r2SCAN on HSE06 geometries predicts that the v_O–v_Si center in alpha-quartz SiO2 (-1 charge state, S = 1/2, symmetry close to C1) has a sum of O atomic spin populations of 0.98 electrons and a sum of Si atomic spin populations of 0.01 electrons.